First-principles data

## monoclinic HfO2 in P21/c, Ca on Hf's site next to F on O's site, charge 0, spin 1/2, on the O site with 3 Hf at a mean 2.08 Å, about C1 symmetry, nucleus: Ca with 1 F at 2.23 Å and 6 O at 2.25 to 2.38 Å, part of the defect, 2.35 Å from the atom with the most spin
DD-PBE0 on HSE06 geometries results
remark: this charge is never the stable one; the sign means little, as η is near 1
⁴³Ca nuclear quadrupole coupling constant: 3.36 MHz

## wurtzite AlN in P63mc, Ca on Al's site next to a vacancy of N, charge +1, spin 1/2, about Cs symmetry, nucleus: Ca with 4 N at 2.19 to 2.87 Å, part of the defect, 3.11 Å from the atom with the most spin
DD-PBE0 on HSE06 geometries results
⁴³Ca nuclear quadrupole coupling constant: -2.68 MHz
N↑ − N↓ in the atom's Voronoi cell: 0.163 electrons